DFT results

clean (110) surface of GaAs, surface As atom (bonded to H and 3 Ga; 0.3 Å below the adsorbate-free surface's top heavy atom) beside the adsorbed product of the step NH3 → NH2* + H* (NH3 dissociates at a bond to H), coverage 0.74 per nm² by r2SCAN ΔSCF on r2SCAN+rVV10 geometries (remark: its lab check passed, but had no case like this; the product may have lower forms) → As 3d5/2 binding energy shift relative to the substrate peak 0.61 eV, initial-state term of ΔE$_B$(As 3d5/2) relative to the substrate line 0.20 eV, As 3d5/2 core-level shift from the substrate line (final-state part only) 0.41 eV